Computed values

compound	symmetry	case	functional	remark	net spin magnetization summed over all S sites [electrons]	net spin magnetization summed over all Se sites [electrons]	net spin magnetization summed over all Si sites [electrons]
diamond cubic silicon	Fd-3m, no. 227	Se_Si-S_Si, charge state +1, total spin 1/2, approximate point group C3v	r²SCAN on HSE06 geometries	probably depends on the cell's size; sensitive to the k-mesh	0.02	0.02	0.96